Simulation summary

crystal, system, method, remark, ΔBE(Hf 4f7/2) vs. the substrate peak [eV], initial-state component of the Hf 4f7/2 binding energy shift with respect to the substrate line [eV], final-state component of the Hf 4f7/2 CLS (referenced to the substrate line) [eV]
OH-terminated amorphous HfO2 (6.7 OH nm⁻²), "surface Hf atom (bonded to 6 O, and to S of the adsorbate; 3.3 Å below the adsorbate-free surface's top heavy atom) beside intact adsorbed HexSH, coverage 0.84 × 10¹⁴ cm⁻²", r2SCAN ΔSCF on r2SCAN+rVV10 geometries, "its lab check passed, but had no case like this; one small patch, and a learned potential made the glass; less sure for a transition metal in a compound", 0.18, 0.16, 0.02